## AsCo3GaSiTa3 (P2_12_12_1, orthorhombic), (101) surface plane, NM calculation
r2SCAN results
specific surface energy: 2.51 J m-2

## Ag31S16Tl (Imm2, orthorhombic), (001) surface plane
r2SCAN results
specific surface energy: 0.25 J m-2

## Al2LaO6Y (Pmc2_1, orthorhombic), (010) surface plane
r2SCAN results
specific surface energy: 1.57 J m-2

## As6GeHg7P6Tc (R3, rhombohedral), (01-15) surface plane
r2SCAN+rVV10 results
remark: perhaps lowered by a distortion
specific surface energy: 0.32 J m-2